DFT results

MoIr$_2$Co (Cmcm), neutral V$_{\mathrm{Co}}$, supercell of 32 atoms | PBEsol | density of states within about 0.4 eV of the Fermi level: 0.809 states/eV per atom
ordered InTe$_{0.4}$Se$_{0.2}$S$_{0.4}$ (R-3m), (11-20) face, 6.2 Å thick film | PBEsol | density of states within about 0.2 eV of the Fermi level: 0.238 states/eV per atom